Calculated properties

scheelite lanthanum niobate | r²SCAN, of the electrons alone, at long wavelengths | birefringence: 0.049 | refractive index: 2.081; vs measured: LaNbO4 (C2/c): refractive index = 2.2 (at 589 nm, greatest principal value)
ordered Ge0.5Si0.5O2 (P2/c) | DFT (r2SCAN) | volume: 8.4 Å³/atom
Rb2ErCl5 (Pnma) | G₀W₀@r²SCAN (remark: 4f levels left out) | calculated least direct gap by G0W0, before the exciton: 8.30 eV
Rb2BaGeTe4 (P1) | r²SCAN+rVV10 | bulk modulus: 18 GPa